Computed values

[r2SCAN meta-GGA] Pb2ZrHfO6 (R3m, no. 160): E_f = -2.81 eV per atom
[PW91] NbGeSb (P4/nmm, no. 129), (100)-oriented surface, 9.2 Å thick layer: work function φ = 4.38 eV
[DFT (PBE)] Sr2HfZrO6 (C2/m): atomic volume = 14.1 Å3/atom
[optB88-vdW] MoSSe (P6_3mc, no. 186), 2D sheet, 1L (remark: doubtful): CBM effective mass = 0.55 mₑ
[DFT (PBEsol)] CsSbO2 (C2/c), (001) surface, 7.1 Å film: CBM depth below vacuum = 1.93 eV
[r2SCAN+D3(BJ)+SOC] GaTaO4 (I4_1/amd, no. 141), (110)-oriented surface, 6.8 Å thick layer: CBM depth below vacuum = 4.23 eV
[r2SCAN+rVV10] BaSrRhO4 (I4mm, no. 107): calculated bandgap = 0.00 eV
[r2SCAN meta-GGA] LaScTaNbO8 (I-4, no. 82): E_f = -3.42 eV per atom